formula	symmetry	system	functional	remark	result
Zr$_{5}$In$_{3}$	P6$_{3}$/mcm, no. 193	neutral interstitial O, 32-site supercell	MS0	-	density of states within about 0.4 eV of the Fermi energy 0.926 states/eV per atom
Ba$_{3}$TaSn$_{2}$O$_{9}$	P2/m, no. 10	neutral missing Ba atom (site 1 of 2), 30-site supercell	optB88-vdW	-	density of states within about 0.4 eV of the Fermi energy 0.006 states/eV per atom
V$_{4}$CrFe$_{3}$	P4/mmm, no. 123	neutral Fe on the Cr site, 32-site supercell	r2SCAN meta-GGA	doubtful	density of states within about 0.4 eV of the Fermi energy 0.829 states/eV per atom; electron spin polarization in an energy window around E$_{F}$ 29.39 %; total magnetization of the cell 9.54 μ_B; highest spin magnetic moment among all atomic sites 1.917 μ_B
Y$_{3}$MgZnGa	Cm, no. 8	-	DFT (PBEsol)	-	density of states within about 0.4 eV of the Fermi energy 0.772 states/eV per atom; Hill-averaged shear modulus G$_{H}$ 33.17 GPa; aggregate Young's modulus Y (VRH) 84.09 GPa; formation energy referenced to the P$\bar{3}$m1 phases of Y$_{3}$Zn$_{2}$Ga and Y$_{3}$Mg$_{2}$Ga -9.210 meV/atom; isotropic Poisson ratio (VRH) 0.268; polycrystalline P-wave velocity 4.524 km s⁻¹
TaNbC2	P4/nmm	neutral Ta vacancy, 32-atom cell	DFT (PBEsol)	-	density of states within about 0.4 eV of the Fermi energy 0.314 states/eV per atom
ordered LaIr$_{2}$Ge$_{1.5}$Si$_{0.5}$	C222, no. 21	Zn dopant on a Ge site (4-fold site), 1-in-9 replacement	r2SCAN meta-GGA	-	density of states within about 0.4 eV of the Fermi energy 0.509 states/eV per atom
CaYPd$_{8}$B$_{2}$	P$\bar{3}$1m, no. 162	neutral Y on the Pd site (13-fold site), 36-site supercell	DFT-LDA	-	density of states within about 0.4 eV of the Fermi energy 0.362 states/eV per atom
Fe$_{2}$Pd$_{5}$	P$\bar{1}$, no. 2	Mn dopant on a Fe site, 1-in-8 replacement	r2SCAN meta-GGA	-	density of states within about 0.4 eV of the Fermi energy 0.622 states/eV per atom; electron spin polarization in an energy window around E$_{F}$ -57.62 %; total magnetization of the cell 33.82 μ_B; highest spin magnetic moment among all atomic sites 4.183 μ_B